First-principles data

## Zr7CN8 (No. 2)
r²SCAN results
density: 5.82 g cm⁻³
decomposition energy ΔE_d (compound minus competing phases): 145 meV per atom
energy of cohesion: 6.98 eV per atom

## GeNb2O5 (No. 2)
r²SCAN results
density: 4.80 g cm⁻³
decomposition energy ΔE_d (compound minus competing phases): 55 meV per atom
energy of cohesion: 6.34 eV per atom
total DOS at the Fermi energy: 0.16 per eV per atom

## Sc4BN5 (No. 5)
r²SCAN results
density: 4.01 g cm⁻³
energy of cohesion: 6.56 eV per atom

## Ga2AlSbTe6 (No. 8)
r2SCAN+rVV10 results
density: 5.23 g cm⁻³
decomposition energy ΔE_d (compound minus competing phases): 51 meV per atom
energy of cohesion: 3.07 eV per atom

## NiNb2N4 (C2/m)
r²SCAN results
density: 5.94 g cm⁻³
decomposition energy ΔE_d (compound minus competing phases): 99 meV per atom
energy of cohesion: 5.96 eV per atom
total DOS at the Fermi energy: 0.16 per eV per atom

## titanium ruthenium oxide (Ti2RuO) (No. 123)
r²SCAN results
density: 6.59 g cm⁻³
decomposition energy ΔE_d (compound minus competing phases): 427 meV per atom
energy of cohesion: 6.02 eV per atom
total DOS at the Fermi energy: 0.89 per eV per atom

## Sc-Fe-Rh compound Sc2Fe3Rh (No. 166)
r²SCAN results
density: 6.53 g cm⁻³
decomposition energy ΔE_d (compound minus competing phases): 48 meV per atom
energy of cohesion: 4.98 eV per atom
total DOS at the Fermi energy: 0.41 per eV per atom

## gallium nitride (Ga3N2) (No. 115)
r²SCAN results
density: 6.05 g cm⁻³
decomposition energy ΔE_d (compound minus competing phases): 32 meV per atom
energy of cohesion: 4.11 eV per atom
total DOS at the Fermi energy: 0.04 per eV per atom

## Hf-Fe compound HfFe (No. 221)
r²SCAN results
density: 12.66 g cm⁻³
decomposition energy ΔE_d (compound minus competing phases): 61 meV per atom
energy of cohesion: 5.64 eV per atom
total DOS at the Fermi energy: 0.34 per eV per atom

## GaRhF6 (C2/m)
r²SCAN results
density: 4.34 g cm⁻³
decomposition energy ΔE_d (compound minus competing phases): 29 meV per atom
energy of cohesion: 4.02 eV per atom

## paracelsian-type SrGa2Si2O8
r²SCAN results
density: 3.79 g cm⁻³
decomposition energy ΔE_d (compound minus competing phases): -26 meV per atom
energy of cohesion: 5.82 eV per atom

## Ti4BeB2 (P21/c)
r²SCAN results
density: 4.28 g cm⁻³
decomposition energy ΔE_d (compound minus competing phases): 104 meV per atom
energy of cohesion: 5.45 eV per atom
total DOS at the Fermi energy: 0.80 per eV per atom

## aluminum vanadium oxide (Al2VO4) (No. 166)
r²SCAN results
density: 3.74 g cm⁻³
decomposition energy ΔE_d (compound minus competing phases): 181 meV per atom
energy of cohesion: 6.16 eV per atom
total DOS at the Fermi energy: 0.18 per eV per atom

## orthorhombic chromium vanadate
r2SCAN+U results
density: 4.01 g cm⁻³
decomposition energy ΔE_d (compound minus competing phases): -6 meV per atom

## YAl(BO3)2 (No. 176)
r²SCAN results
density: 3.97 g cm⁻³
decomposition energy ΔE_d (compound minus competing phases): 23 meV per atom
energy of cohesion: 6.87 eV per atom

## Co-Ir-Ga compound Co5Ir2Ga (No. 38)
r²SCAN results
density: 12.79 g cm⁻³
decomposition energy ΔE_d (compound minus competing phases): 67 meV per atom
energy of cohesion: 5.13 eV per atom
total DOS at the Fermi energy: 0.66 per eV per atom

## MgAuScSiS4 (No. 14)
r2SCAN+rVV10 results
density: 4.35 g cm⁻³
decomposition energy ΔE_d (compound minus competing phases): 78 meV per atom
energy of cohesion: 4.64 eV per atom

## BiSc2O5 (Cc)
r2SCAN+rVV10 results
density: 6.14 g cm⁻³
decomposition energy ΔE_d (compound minus competing phases): 58 meV per atom
energy of cohesion: 5.98 eV per atom

## Sn4As2Se (No. 139)
r2SCAN+rVV10 results
density: 6.27 g cm⁻³
decomposition energy ΔE_d (compound minus competing phases): 235 meV per atom
energy of cohesion: 3.20 eV per atom
total DOS at the Fermi energy: 0.47 per eV per atom

## TiFeGe (P-62m)
r²SCAN results
density: 6.93 g cm⁻³
decomposition energy ΔE_d (compound minus competing phases): 17 meV per atom
energy of cohesion: 4.91 eV per atom
total DOS at the Fermi energy: 0.51 per eV per atom

## barium rhodium selenide (Ba3RhSe5) (No. 12)
r²SCAN results
density: 5.47 g cm⁻³
decomposition energy ΔE_d (compound minus competing phases): 76 meV per atom
energy of cohesion: 4.38 eV per atom
total DOS at the Fermi energy: 0.28 per eV per atom

## Heusler Rh2MnSi
r2SCAN+rVV10 results
density: 9.18 g cm⁻³
decomposition energy ΔE_d (compound minus competing phases): -23 meV per atom
energy of cohesion: 5.71 eV per atom
total DOS at the Fermi energy: 0.27 per eV per atom

## bismuth ruthenium oxide (BiRuO4) (No. 5)
r2SCAN+rVV10 results
density: 7.88 g cm⁻³
decomposition energy ΔE_d (compound minus competing phases): 51 meV per atom
energy of cohesion: 4.64 eV per atom

## Sr2LaScO5 (P4/mmm)
r²SCAN results
density: 5.18 g cm⁻³
decomposition energy ΔE_d (compound minus competing phases): 102 meV per atom
energy of cohesion: 6.21 eV per atom

## CaSmNiFeO6 (No. 4)
r2SCAN+U results
density: 6.12 g cm⁻³
decomposition energy ΔE_d (compound minus competing phases): -2 meV per atom

## magnesium iron palladium germanide (Mg2FePdGe2) (No. 129)
r²SCAN results
density: 5.79 g cm⁻³
decomposition energy ΔE_d (compound minus competing phases): 85 meV per atom
total DOS at the Fermi energy: 0.50 per eV per atom

## Fe2Ge (Pbcm)
r2SCAN+rVV10 results
density: 8.14 g cm⁻³
decomposition energy ΔE_d (compound minus competing phases): 105 meV per atom
energy of cohesion: 4.61 eV per atom
total DOS at the Fermi energy: 0.64 per eV per atom

## manganese vanadium oxide (Mn2VO5) (No. 15)
r²SCAN results
density: 4.11 g cm⁻³
decomposition energy ΔE_d (compound minus competing phases): 29 meV per atom
energy of cohesion: 5.45 eV per atom

## neodymium molybdenum oxide (NdMo2O7) (No. 136)
r²SCAN results
density: 5.80 g cm⁻³
decomposition energy ΔE_d (compound minus competing phases): 84 meV per atom
total DOS at the Fermi energy: 0.12 per eV per atom

## SrAg2As2O7 (No. 5)
r²SCAN results
density: 5.29 g cm⁻³
decomposition energy ΔE_d (compound minus competing phases): 38 meV per atom
energy of cohesion: 4.24 eV per atom

## titanium monotelluride (TiTe) (No. 194)
r2SCAN+rVV10 results
density: 6.42 g cm⁻³
decomposition energy ΔE_d (compound minus competing phases): 51 meV per atom
energy of cohesion: 4.49 eV per atom
total DOS at the Fermi energy: 0.41 per eV per atom

## potassium iron titanium oxide (K2Fe2TiO6) (No. 20)
r²SCAN results
density: 2.85 g cm⁻³
decomposition energy ΔE_d (compound minus competing phases): 92 meV per atom
energy of cohesion: 5.13 eV per atom